Formula & Case & Method & Remark & Average S–Ge bond length (4 bonds of the defect S, 64-site supercell, single k-point) [Å] \\
\hline
germanium & substitutional S atom (SGe), at the measured lattice, charge +1, Td symmetry & RPBE & the cell may be too small & 2.508 \\